TlBiSeTe (space group R3m), neutral Bi-site vacancy, 28-atom cell, from the pure elements; PBE (remark: doubtful: it includes the strain energy of another functional's geometry); defect formation energy 2.32 eV
Ba₃ZrSnO₇ (space group I4mm), neutral Ba-site vacancy (site 1 of 3), 24-atom cell, from the pure elements; revPBE (remark: doubtful: it includes the strain energy of another functional's geometry); defect formation energy 7.56 eV